Calculated properties

At the DD-RSH-CAM level, C on Ga's site in GaAlSb2 [P-4m2] (an ordered alloy) shows a nearest-neighbour distance dNN of C (neighbour: Sb), charge +1 of 2.28 Å, an off-center displacement of C (charge state +1) of 0.02 Å, a nearest-neighbour distance dNN of C (neighbour: Sb), charge -1 of 2.34 Å and an off-center displacement of C (charge state -1) of 0.02 Å.